Calculated properties

Crystal; Symmetry; Case; Functional; Result
delta3-MoN; -; -3.6% biaxial strain parallel to (0001), zero out-of-plane strain; DFT-PBE; "density of states within about 0.4 eV of the Fermi level 0.426 states/eV per atom; energy relative to the unstrained cell 66.62 meV/atom; mean in-plane stress, positive in tension -31.20 GPa"
Fe3TlTe3; No. 176; -; DFT-PBE; "density of states within about 0.4 eV of the Fermi level 0.655 states/eV per atom; spin polarisation near the Fermi level 37.18 %; largest spin moment on one atom 2.162 μB"
Ti5VC6; No. 12; -; DFT-PBE; density of states within about 0.4 eV of the Fermi level 0.252 states/eV per atom
TaW2MoS8; No. 25; strained +2.25% in shear between [100] and [001]; r2SCAN+D3(BJ); "density of states within about 0.4 eV of the Fermi level 0.200 states/eV per atom; energy relative to the unstrained cell 2.525 meV/atom; shear stress 1.979 GPa"